Computed values

1. gaseous Ca(dmae)2, dmae: 2-dimethylaminoethoxo: PBE0-D3(BJ) dipole moment 4.69 D, HOMO energy -5.81 eV, calculated HOMO-LUMO gap 5.32 eV, zero-point energy 752.8 kJ/mol, standard entropy at 298 K 541 J/(mol K), harmonic wavenumber of the strongest infrared band 1168 cm-1